NbFe8Al3 [P3m1] | r²SCAN | volume 12.9 A^3/atom
Ca$_2$LaCu$_2$GaO$_7$ [P1] | r2SCAN+U | volume 12.8 A^3/atom
Sc$_2$HCl$_3$ [C2/m] | r2SCAN+rVV10 | volume 20.1 A^3/atom
BaCuInF$_7$ [C2/c] | r2SCAN+U | volume 14.2 A^3/atom
Nb8Ga [Fmmm] | r²SCAN | volume 17.7 A^3/atom
Rh2CdIn [Fm-3m] | r²SCAN | volume 16.3 A^3/atom
KNa$_5$Te$_3$ [Cmcm] | r2SCAN+rVV10 | volume 32.6 A^3/atom
Ca2PuN2 [R-3m] | r2SCAN+rVV10 | volume 19.6 A^3/atom
Mg$_5$Rh$_6$Sn [Cmmm] | r²SCAN | volume 15.0 A^3/atom
Y8SnGe5 [I-4] | r²SCAN | volume 25.4 A^3/atom
Cs2BiTe3 [Cmcm] | r2SCAN+rVV10 | volume 45.8 A^3/atom
C$_8$H$_{13}$NO$_6$ [P2$_1$] | r2SCAN+rVV10 | volume 7.8 A^3/atom
Tl$_2$BaO$_4$ [Fd$\bar{3}$m] | r²SCAN | volume 17.6 A^3/atom
Cu$_6$Zn [R$\bar{3}$] | r²SCAN | volume 11.7 A^3/atom
Sc$_3$Ir$_2$Cu [Cmmm] | r²SCAN | volume 16.7 A^3/atom
Pd8CuGe2 [Immm] | r²SCAN | volume 14.8 A^3/atom